Calculated properties

Formula & Space group & Case & Theory & Remark & Result \\
\hline
PbClI & P3m1, #156 & - & r2SCAN meta-GGA & - & computed VBM–CBM gap 3.0 eV \\
Cd$_{2}$Zn$_{2}$SeTe$_{3}$ & Pmm2, #25 & - & DFT-LDA & - & effective mass of electrons 0.06 m_0 \\
zinc-blende SiGe & F$\bar{4}$3m, #216 & at 3 GPa & PBE0-1/3 & - & computed direct band gap 4.231 eV \\
Zr2MgIn & Pmmm & on the lattice of Zr2ZnIn & DFT (PBEsol) & - & average DOS within approximately ±0.2 eV of the Fermi level 0.772 states/eV per atom; average Fermi velocity 3.145 10⁵ m/s; direction-averaged Drude plasma frequency 3.952 eV; orientation-averaged ρλ product 13.53 10⁻¹⁶ Ω m² \\
BaZn$_{4}$Ge$_{2}$Si & P4/mmm, #123 & - & DFT (PBEsol) & without LO-TO splitting & highest Γ-point phonon frequency 236 cm^-1 \\
NbAu & Pmma, #51 & - & DFT-LDA & - & mean atomic volume 17 A^3/atom \\
YScIn$_{2}$N$_{4}$ & C2/m, #12 & - & MACE-MPA-0 (machine-learned potential) & without LO-TO splitting & highest Γ-point phonon frequency 496 cm^-1 \\
Li4Cl3Br & Pm-3m & +2.4% biaxial strain in the (001) plane & HSE06 hybrid DFT & - & mean atomic volume 18 A^3/atom \\
CoCuAl$_{5}$ & Cm, #8 & - & DFT (PBEsol) & without LO-TO splitting & highest Γ-point phonon frequency 403 cm^-1 \\
MgNiO$_{2}$ & Pmmm, #47 & -4.5% uniaxial strain parallel to [001] & rigid-ion Morse (force field) & - & mean atomic volume 9 A^3/atom \\
Ag$_{2}$Al$_{2}$Se$_{3}$S & C2, #5 & - & optPBE-vdW & - & mean atomic volume 25 A^3/atom \\
CuGaSTe & I2$_{1}$2$_{1}$2$_{1}$, #24 & - & HISS & - & effective mass of electrons 0.19 m_0 \\
HfSnSe$_{2}$Te$_{2}$ & P$\bar{3}$m1, #164 & - & rev-vdW-DF2 & - & computed VBM–CBM gap 0.0 eV \\
LuSc$_{2}$Co$_{3}$C$_{6}$ & C2, #5 & - & MACE-MPA-0 (machine-learned potential) & - & bulk modulus B$_{0}$ 183 GPa \\
Nb$_{2}$AuC & R$\bar{3}$m, #166 & - & DFT (PBEsol) & - & average DOS within approximately ±0.2 eV of the Fermi level 0.491 states/eV per atom; average Fermi velocity 4.880 10⁵ m/s; arithmetic mean of the Voigt and Reuss shear moduli 91.00 GPa; Hill-averaged Young's modulus 238.6 GPa; C$_{11}$ 351.4 GPa; C$_{12}$ 119.0 GPa \\
indium monosulfide (InS) & R$\bar{3}$m, #166 & - & r2SCAN+D3(BJ) & - & structural energy difference relative to the Pnnm form 11.71 meV atom⁻¹ \\